Simulation summary

Y2ZnO4 (C2/m); r2SCAN meta-GGA; percent change of axes for 1 percent of volume (a): 0.29; percent change of axes for 1 percent of volume (b): 0.40; percent change of axes for 1 percent of volume (c): 0.13